the product complex of the gas-phase oxygen transfer Ir(MeCp) + N2O → IrO(MeCp) + N2 (S = 1) was studied in r²SCAN-D4//ωB97X-D3(BJ) (remark: not checked against measurements; strong spin-orbit coupling is left out), where its enthalpy change from the free reactants at 298 K equals -368.5 kJ mol⁻¹.

the reactant complex of the gas-phase protolysis MoOCl4 + HCOOH → MoO(HCOO)Cl3 + HCl (singlet) was studied in PBE0-D3(BJ)//ωB97X-D3(BJ) (remark: not checked against measurements), where its enthalpy change from the free reactants at 298 K equals -58.6 kJ mol⁻¹.

Within PW6B95-D3(BJ)//ωB97X-D3(BJ), the reactant complex of the gas-phase ligand exchange RuCl2(CO)3 + AlH3 → RuHCl(CO)3 + AlH2Cl (singlet) (remark: not checked against measurements) is found to have an enthalpy change from the free reactants at 298 K of -69.4 kJ mol⁻¹.

an intermediate of the gas-phase ligand exchange Al(CH3CH(CH3)O)(CH3)2 + BH3 → AlH(CH3)2 + BH2OCH(CH3)2 (spin singlet, original and newly formed bonds coexisting) was studied in PBE0-D3(BJ)//ωB97X-D3(BJ) (remark: not checked against measurements), where its enthalpy change from the free reactants at 298 K equals -165.2 kJ mol⁻¹.

Within PW6B95-D3(BJ)//ωB97X-D3(BJ), an intermediate of the gas-phase ligand exchange Ni(tmeda)Cl2 + AlH(CH3)2 → NiH(tmeda)Cl + Al(CH3)2Cl (triplet, with both the old and the new bonds; tmeda: tetramethylethylenediamine) (remark: not checked against measurements) is found to have an enthalpy change from the free reactants at 298 K of -138.9 kJ mol⁻¹.

the gas-phase TaF₅ + AlH(CH₃)₂ ligand-exchange product complex before dissociation into TaHF₄ and Al(CH₃)₂F (total electron spin 0) was studied in r²SCAN-D4//ωB97X-D3(BJ) (remark: not checked against measurements), where its enthalpy change from the free reactants at 298 K equals -148.0 kJ mol⁻¹.

an intermediate minimum on the potential energy surface for the gas-phase ligand exchange MoOF₄ + AlH₃ → MoH(O)F₃ + AlH₂F (spin singlet, original and newly formed bonds coexisting) was studied in r²SCAN-D4//ωB97X-D3(BJ) (ωB97X-V for some structures) (remark: not checked against measurements), where its enthalpy change from the free reactants at 298 K equals -130.7 kJ mol⁻¹.

Within ωB97M-V//ωB97X-D3(BJ), the reactant complex of the gas-phase reaction Ru(tmm)(CO)2 + Si(CH3)(OSiH3)3 → Ru(Si(OSiH3)3)(CH3)(tmm)(CO)2 (singlet; second reactant: a molecular model of a methyl; surface modeled: a low-k organosilicate; tmm: trimethylenemethane) (remark: not checked against measurements) is found to have an enthalpy change from the free reactants at 298 K of -133.4 kJ mol⁻¹.

Within PW6B95-D3(BJ)//ωB97X-D3(BJ) (ωB97X-V for some structures), the reactant complex of the gas-phase abstraction Ni(acac)2 + Cl → Ni(CH3C(O)CHC(CH2)O)(acac) + HCl (quartet; acac: acetylacetonate) (remark: not checked against measurements; a ground state's spin is unsure) is found to have an enthalpy change from the free reactants at 298 K of -117.8 kJ mol⁻¹.

Within PW6B95-D3(BJ)//ωB97X-D3(BJ), the product complex of the gas-phase ligand exchange Ru(C2H5)Cp(CO)2 + AlH3 → RuHCp(CO)2 + AlH2(C2H5) (total electron spin 0) (remark: not checked against measurements) is found to have an enthalpy change from the free reactants at 298 K of -120.8 kJ mol⁻¹.

Within PBE0-D3(BJ)//ωB97X-D3(BJ), an intermediate minimum on the potential energy surface for the gas-phase ligand exchange TaF₅ + TiCl₄ → TaClF₄ + TiCl₃F (spin singlet, original and newly formed bonds coexisting) (remark: not checked against measurements) is found to have an enthalpy change from the free reactants at 298 K of -39.9 kJ mol⁻¹.

the product-complex minimum on the gas-phase potential energy surface for the protolysis RhCl₃ + HI → RhCl₂I + HCl (total electron spin 0) was studied in PBE0-D3(BJ)//ωB97X-D3(BJ) (remark: not checked against measurements; a ground state's spin is unsure), where its enthalpy change from the free reactants at 298 K equals -104.2 kJ mol⁻¹.

the reactant complex of the gas-phase abstraction Ru(PhEt)(chd) + OH → Ru(cyclo[C(CH2CH2)CHCHCHCHCH])(chd) + H2O (doublet; PhEt: ethylbenzene, chd: 1,3-cyclohexadiene) was studied in PBE0-D3(BJ)//ωB97X-D3(BJ) (remark: not checked against measurements), where its enthalpy change from the free reactants at 298 K equals -124.6 kJ mol⁻¹.

the reactant complex of the gas-phase reaction MoOF4 + cyclo[NHSiH2NHSiH2] → Mo(cyclo[NSiH2NHSiH2])(OH)F4 (singlet; second reactant: a molecular model of a silazane ring of two Si; surface modeled: silicon nitride) was studied in PW6B95-D3(BJ)//ωB97X-D3(BJ) (remark: not checked against measurements; a structure keeps a stray imaginary mode), where its enthalpy change from the free reactants at 298 K equals -43.7 kJ mol⁻¹.

Within r²SCAN-D4//ωB97X-D3(BJ), the post-reactive complex for Si(OCH₃)₃(CH₂CH₂CH₃) + Si(O)(OSiH₃)₃ → Si(OCH₃)₃(CH₂CH₂CH₂) + Si(OH)(OSiH₃)₃ (gas phase) (doublet; second reactant: a molecular model of a non-bridging oxygen, which is an Si-O radical; surface modeled: silica) (remark: not checked against measurements) is found to have an enthalpy change from the free reactants at 298 K of -140.9 kJ mol⁻¹.

Within PBE0-D3(BJ)//ωB97X-D3(BJ), the reactant complex of the gas-phase reaction Al(CH3CH(CH3)O)(CH3)2 + SiCl(OSiH3)3 → Al(CH3)2Cl + Si(OSiH3)3(OCH(CH3)2) (singlet; second reactant: a molecular model of a chloride; surface modeled: silica) (remark: not checked against measurements) is found to have an enthalpy change from the free reactants at 298 K of -105.0 kJ mol⁻¹.

Within PBE0-D3(BJ)//ωB97X-D3(BJ), the entrance-channel complex of the gas-phase RuOF₄ + AlH₃ → RuH(O)F₃ + AlH₂F exchange reaction (total electron spin 0) (remark: not checked against measurements) is found to have an enthalpy change from the free reactants at 298 K of -44.8 kJ mol⁻¹.

the pre-reactive complex of MoO₂F₂ and HCHO in their gas-phase addition to form Mo(HCOO)(OH)F₂ (total electron spin 0) was studied in ωB97M-V//ωB97X-D3(BJ) (remark: not checked against measurements), where its enthalpy change from the free reactants at 298 K equals -43.5 kJ mol⁻¹.

Within r²SCAN-D4//ωB97X-D3(BJ), the reactant complex of the gas-phase reaction Si(CH3)3(N(CH3)2) + cyclo[OSiH2OSiH2OSiH2OSiH2] → Si(CH3)3(OSiH2OSiH2OSiH2OSiH2N(CH3)2) (singlet; second reactant: a molecular model of a siloxane ring of four Si; surface modeled: silica) (remark: not checked against measurements) is found to have an enthalpy change from the free reactants at 298 K of -17.6 kJ mol⁻¹.

the pre-reaction complex of the gas-phase oxidative addition RhCl₃ + SiH₄ → RhH(SiH₃)Cl₃ (total electron spin 0) was studied in r²SCAN-D4//ωB97X-D3(BJ) (remark: not checked against measurements; a ground state's spin is unsure), where its enthalpy change from the free reactants at 298 K equals -58.4 kJ mol⁻¹.

an intermediate of the gas-phase silylation Pt(CH3)2(cod) + Si2H6 → Pt(SiH3)(CH3)(cod) + SiH3CH3 (singlet, whose only reacting bonds are the old Pt-C and the new Pt-Si; cod: 1,5-cyclooctadiene) was studied in PW6B95-D3(BJ)//ωB97X-D3(BJ) (remark: not checked against measurements), where its enthalpy change from the free reactants at 298 K equals -36.1 kJ mol⁻¹.

Within ωB97M-V//ωB97X-D3(BJ), an intermediate of the gas-phase reaction HN(CH3)2 + Si(OH)(OSiH3)3 → H2O + Si(OSiH3)3(N(CH3)2) (singlet, whose only reacting bonds are the old H-N and the new Si-N; second reactant: a molecular model of a lone silanol; surface modeled: silica) (remark: not checked against measurements) is found to have an enthalpy change from the free reactants at 298 K of 80.4 kJ mol⁻¹.

the reactant complex of the gas-phase reaction WCl5 + SiH(OSiH3)3 → WHCl4 + SiCl(OSiH3)3 (doublet; second reactant: a molecular model of a hydride; surface modeled: silica) was studied in PW6B95-D3(BJ)//ωB97X-D3(BJ) (remark: not checked against measurements; strong spin-orbit coupling is left out), where its enthalpy change from the free reactants at 298 K equals -59.4 kJ mol⁻¹.

a gas-phase oxidative-addition intermediate (reactants Co(CH₂CHCH₂)(CO)₂ + H₂, product CoH₂(CH₂CHCH₂)(CO)₂) (spin singlet, original and newly formed bonds coexisting) was studied in PW6B95-D3(BJ)//ωB97X-D3(BJ) (remark: not checked against measurements), where its enthalpy change from the free reactants at 298 K equals 12.8 kJ mol⁻¹.